Computed values

Crystal, Symmetry, Case, Theory, Result
SnGe₃Te₄, "R3m, #160", Zn interstitial, "the study of a defect (r²SCAN+rVV10, against HSE06's band edges)", defect formation energy at mid-gap under the most favorable growth conditions 2.42 eV; midgap interstitial formation energy E_form relative to the elemental phase 1.49 eV
Ga₃AlP₄, "P4̄3m, #215", Co on the Ga site, "the study of a defect (r²SCAN, against HSE06's band edges)", defect formation energy at mid-gap under the most favorable growth conditions 1.25 eV
ZrO2, Pca21, interstitial Al, "the study of a defect (r²SCAN, against HSE06's band edges)", defect formation energy at mid-gap under the most favorable growth conditions -0.18 eV; midgap interstitial formation energy E_form relative to the elemental phase -0.68 eV
Ca₃SbBO₃, "P6₃/mmc, #194", F interstitial, "the study of a defect (r²SCAN, against HSE06's band edges, with one trapped carrier's self-interaction removed)", defect formation energy at mid-gap under the most favorable growth conditions 1.17 eV; midgap interstitial formation energy E_form relative to the elemental phase -4.03 eV
TeS₂, "R3̄m, #166", Ag interstitial, "the study of a defect (r²SCAN+rVV10, against HSE06's band edges)", defect formation energy at mid-gap under the most favorable growth conditions -0.51 eV; midgap interstitial formation energy E_form relative to the elemental phase -0.79 eV
MgCdZn₂Se₄, "I4̄2m, #121", P interstitial, "the study of a defect (r²SCAN+rVV10, against HSE06's band edges, with one trapped carrier's self-interaction removed)", defect formation energy at mid-gap under the most favorable growth conditions 2.60 eV; midgap interstitial formation energy E_form relative to the elemental phase 2.60 eV
Mg₄ZnSe₅, "R3m, #160", Na on the Zn site, "the study of a defect (r²SCAN+rVV10, against HSE06's band edges, with one trapped carrier's self-interaction removed)", defect formation energy at mid-gap under the most favorable growth conditions 0.33 eV
Cu₄Mo₅O₁₇, "P1̄, #2", Zr on the Mo site, "the study of a defect (r²SCAN, against HSE06's band edges)", defect formation energy at mid-gap under the most favorable growth conditions 2.01 eV
CsK₂Au₃Sb₂, "R3̄m, #166", P interstitial, "the study of a defect (r²SCAN+rVV10, against HSE06's band edges, with one trapped carrier's self-interaction removed)", defect formation energy at mid-gap under the most favorable growth conditions 1.71 eV; midgap interstitial formation energy E_form relative to the elemental phase 1.49 eV
Cu2GeTeS2, Imm2, Ta on Cu's site, "the study of a defect (r²SCAN, against HSE06's band edges)", defect formation energy at mid-gap under the most favorable growth conditions 3.30 eV
Sr₃MoO₆, "R3̄, #148", Mn on the Mo site, "the study of a defect (r²SCAN, against HSE06's band edges)", defect formation energy at mid-gap under the most favorable growth conditions 2.43 eV
TiSnO₄, "Cmmm, #65", Pd on the Ti site, "the study of a defect (r²SCAN, against HSE06's band edges)", defect formation energy at mid-gap under the most favorable growth conditions 1.08 eV
Al₂GeTe, "I4̄2d, #122", Mn on the Al site, "the study of a defect (r²SCAN+rVV10, against HSE06's band edges)", defect formation energy at mid-gap under the most favorable growth conditions 1.57 eV
ZnBeGe₂N₄, "I4̄, #82", Cr on the Ge site, "the study of a defect (r²SCAN, against HSE06's band edges)", defect formation energy at mid-gap under the most favorable growth conditions 0.95 eV
FeGeSi₃₀, "P1, #1", Cl interstitial, "the study of a defect (r²SCAN, against HSE06's band edges)", defect formation energy at mid-gap under the most favorable growth conditions 2.99 eV; midgap interstitial formation energy E_form relative to the elemental phase 1.19 eV
Sr₃Ga₂O₆, "I4/mmm, #139", Mn on the Ga site, "the study of a defect (r²SCAN, against HSE06's band edges)", defect formation energy at mid-gap under the most favorable growth conditions -0.26 eV
MgAl₂SiN₄, "Pmn2₁, #31", Mn on the Mg site, "the study of a defect (r²SCAN, against HSE06's band edges)", defect formation energy at mid-gap under the most favorable growth conditions 0.11 eV
MoRe2Se4, P1, As on Se's site, "the study of a defect (r²SCAN+rVV10, against HSE06's band edges)", defect formation energy at mid-gap under the most favorable growth conditions 0.35 eV
zinc-blende CdSe, -, Ca interstitial, "the study of a defect (r²SCAN, against HSE06's band edges)", defect formation energy at mid-gap under the most favorable growth conditions 0.64 eV; midgap interstitial formation energy E_form relative to the elemental phase -2.48 eV
chalcopyrite MgGeAs₂, -, Tl on the Mg site, "the study of a defect (r²SCAN, against HSE06's band edges)", defect formation energy at mid-gap under the most favorable growth conditions 0.41 eV
Al₂SnO₅, "Cmcm, #63", O self-interstitial, "the study of a defect (r²SCAN, against HSE06's band edges)", defect formation energy at mid-gap under the most favorable growth conditions 3.26 eV; midgap interstitial formation energy E_form relative to the elemental phase 2.16 eV
AgGaTe2, I-42d, Sb on Te's site, "the study of a defect (r²SCAN+rVV10, against HSE06's band edges)", defect formation energy at mid-gap under the most favorable growth conditions 0.60 eV
rhombohedral BiAlO₃, -, vacancy on the Al sublattice, "the study of a defect (r²SCAN, against HSE06's band edges)", defect formation energy at mid-gap under the most favorable growth conditions 1.14 eV
AlN, -, Cr on the Al site, "the study of a defect (r²SCAN, against HSE06's band edges)", defect formation energy at mid-gap under the most favorable growth conditions 1.72 eV